The band of the Si-O stretch of O bonded to Ru and Si (the higher in wavenumber of 2 such; one mode per cell) at the reacting site after the step O-H* + O-Ru(C5H5)* → (O)2Ru* + CpH (earlier: RuCp2 binds at O-H and loses Cp as CpH) on OH-terminated amorphous SiO2 (4.1 OH nm⁻²) (1.5 nm² cell) was studied in r2SCAN+rVV10 (remark: one small patch, and a learned potential made the glass; the product may have lower forms), where its d_avg of the bonds involved in the stretching mode equals 1.603 angstrom, its longitudinal Cartesian force constant between the bonded atoms equals 28.8 eV/Å² and its proportion of the band due to the named motion equals 69 %.